Calculations on rutile GeO2 (P42/mnm) with Mo on 4.17% of the Ge sites (1.5×10²¹ cm⁻³) (periodic array of neutral dopants, at the undoped r2SCAN lattice, no spin-orbit coupling) with LAK on r2SCAN geometries (remark: not checked against measurements) yield a Mo character at the bottom of the conduction band of 0.6 % and a spin splitting at the bottom of the conduction band (E_minority − E_majority) of 0.015 eV.